Bi3GeS6 in Cmc21 / HSE06 with spin-orbit coupling / SOC-induced band gap narrowing (HSE06) 0.00 eV
Rb2In7Bi intermetallic in P-4m2 / HSE06 with spin-orbit coupling / SOC-induced band gap narrowing (HSE06) 0.00 eV
BaBiAs2 in C2/m / HSE06 with spin-orbit coupling / SOC-induced band gap narrowing (HSE06) 0.00 eV
Au2Bi3 intermetallic in P63/mmc / HSE06 with spin-orbit coupling / SOC-induced band gap narrowing (HSE06) 0.00 eV
InAlBi2 intermetallic in I-42d / HSE06 with spin-orbit coupling / SOC-induced band gap narrowing (HSE06) 0.00 eV
Pd3Bi2S2 (palladium bismuth sulfide) in I213 / HSE06 with spin-orbit coupling / SOC-induced band gap narrowing (HSE06) 0.00 eV
BiHgO3 in R-3c / HSE06 with spin-orbit coupling / SOC-induced band gap narrowing (HSE06) 0.00 eV
Bi4Te3S3 in R3m / HSE06 with spin-orbit coupling / SOC-induced band gap narrowing (HSE06) 0.74 eV
Pb4Bi2Te7 in R-3m / HSE06 with spin-orbit coupling / SOC-induced band gap narrowing (HSE06) 0.98 eV
HgBiSb in C2/m / HSE06 with spin-orbit coupling / SOC-induced band gap narrowing (HSE06) 0.00 eV
Ca5Al5Bi intermetallic in P-6m2 / HSE06 with spin-orbit coupling / SOC-induced band gap narrowing (HSE06) 0.00 eV
BiMoO4 (bismuth molybdenum oxide) in Cmcm / HSE06 with spin-orbit coupling / SOC-induced band gap narrowing (HSE06) 0.00 eV
TiTeSe in P21/m / HSE06 with spin-orbit coupling / SOC-induced band gap narrowing (HSE06) 0.00 eV
ZrSbH in P-6m2 / HSE06 with spin-orbit coupling / SOC-induced band gap narrowing (HSE06) 0.06 eV
LaNiSb (lanthanum nickel antimonide) in P63/mmc / HSE06 with spin-orbit coupling / SOC-induced band gap narrowing (HSE06) 0.00 eV
Bi3Sb (bismuth antimonide) in R3m / HSE06 with spin-orbit coupling / SOC-induced band gap narrowing (HSE06) 0.00 eV
parkerite-type Bi2Ni3S2 / HSE06 with spin-orbit coupling / SOC-induced band gap narrowing (HSE06) 0.00 eV
Y4BiS2 (yttrium bismuth sulfide) in Cmcm / HSE06 with spin-orbit coupling / SOC-induced band gap narrowing (HSE06) 0.00 eV